{"formula": "Ta5Mo", "sg": "C2/m", "xc": "DFT (r2SCAN)", "unscreened free-carrier plasma energy ħω_p [eV]": 6.90, "lowest bare plasma energy over all polarisations [eV]": 5.65, "energy of the lowest plasmon mode [eV]": 22.07, "−Re(ε)/Im(ε) at a wavelength of 633 nm": 0.07, "fraction of incident sunlight absorbed by an opaque specimen [%]": 35, "VLT (10 nm film) [%]": 29}
{"formula": "Pd7As", "sg": "Fm-3m", "xc": "DFT (r2SCAN)", "unscreened free-carrier plasma energy ħω_p [eV]": 3.38, "energy of the lowest plasmon mode [eV]": 22.06, "−Re(ε)/Im(ε) at a wavelength of 633 nm": 0.42, "fraction of incident sunlight absorbed by an opaque specimen [%]": 32, "VLT (10 nm film) [%]": 16, "mean imaginary part of the interband dielectric function from 800 to 2500 nm": 63}
{"formula": "TiGa2Al", "sg": "I4/mmm", "xc": "DFT (r2SCAN)", "unscreened free-carrier plasma energy ħω_p [eV]": 4.58, "lowest bare plasma energy over all polarisations [eV]": 4.43, "energy of the lowest plasmon mode [eV]": 15.98, "fraction of incident sunlight absorbed by an opaque specimen [%]": 48, "VLT (10 nm film) [%]": 18, "bandwidth of hyperbolic dispersion [eV]": 0.00}
{"formula": "Ca2NiSi3", "sg": "Fmmm", "xc": "DFT (r2SCAN)", "unscreened free-carrier plasma energy ħω_p [eV]": 3.34, "lowest bare plasma energy over all polarisations [eV]": 2.14, "energy of the lowest plasmon mode [eV]": 14.14, "fraction of incident sunlight absorbed by an opaque specimen [%]": 55, "VLT (10 nm film) [%]": 38, "bandwidth of hyperbolic dispersion [eV]": 0.00}